Computed values

formula & system & functional & remark & BE(C 1s) relative to E_vac of the surface prior to adsorption (single-line experimental calibration) [eV] \\
\hline
amorphous SiO2 with 4.1 Si-CH3 per nm² & C atom (in a molecule with no bond to the surface; bonded to 2 C and S) of intact adsorbed PhSH, coverage 0.69 per nm² & HSE06 ΔSCF on r2SCAN+rVV10 geometries & its lab check passed, but had no case like this; one small patch, and a learned potential made the glass & 290.15 \\